First-principles data

At the PBE+D3(BJ) level, an atomically thin sheet of BiAuAsCl in R3m (2-layer stack) (remark: doubtful) shows a workfunction of 4.9 eV.